DFT results

We ran r²SCAN+U on cubic TiPbF₆ in Fm3̄m (element: K) and found that its magnitude of ΔV per incorporated K atom is 1.6 Å3, its average potassium insertion voltage is 2.38 V and its gravimetric capacity when filled with K is 66 mAh/g.